First-principles data

crystal  system  method  remark  result
Ru(CH2CHCH2) on Ru(0001)  -  r2SCAN+rVV10//rev-vdW-DF2  the same calculation in rev-vdW-DF2 missed its lab check  energy of formation from Ru(s), CH4(g) and H2(g) 3.21 eV
N on O's site in amorphous InGaZnO4 of low density (4.75 g/cm³)  at an O site originally bonded to Ga at 1.82 Å, In at 2.07 Å, In at 2.17 Å, Fermi level at the conduction band minimum, against ½N2 and ½O2  DD-PBE0  a learned potential made the glass; not checked against measurements, and a related check on crystals missed; a single hole may be bound too weakly; one site in one model  energy of formation for charge state 0 4.69 eV